First-principles data

[r²SCAN] monoclinic hafnium oxide in P21/c, S-on-O substitution neighboring a Zr-on-Hf substitution (remark: S_O–Zr_Hf(+6) has rearranged away from the named sites; S_O–Zr_Hf(+6) may not be converged): metastable transition level above valence band (+6/+5) = 0.59 eV
[HSE06] monoclinic zirconia, N-on-O substitution neighboring interstitial F (remark: N_O–F_i(+4) can rearrange into a lower defect; the host may rearrange around N_O–F_i(+4); N_O–F_i can rearrange into a lower defect): metastable transition level above valence band (+5/+4) = 0.33 eV, metastable transition level below conduction band (+5/+4) = 4.88 eV
[PBE0] wurtzite aluminum nitride, Be-on-Al substitution neighboring a Be-on-Al substitution (remark: the host may rearrange around Be_Al–Be_Al(+1)): metastable transition level above valence band (+1/0) = 1.27 eV
[r²SCAN] theta-Al2O3 in C2/m, Ga on Al's site next to N on O's site: metastable transition level above valence band (+3/+2) = -0.47 eV